DFT results

With r2SCAN+rVV10 on rescaled r2SCAN geometries, we obtain for vacancy-trapped helium in Ta (Im-3m) (remark: not checked against measurements) a log₁₀ c_v for 50% He trapping at 100 °C (c_v in vacancies per host atom) of -20.5, a log₁₀ c_v for 50% He trapping at 400 °C (c_v in vacancies per host atom) of -11.4 and a log₁₀ c_v for 50% He trapping at 800 °C (c_v in vacancies per host atom) of -7.1.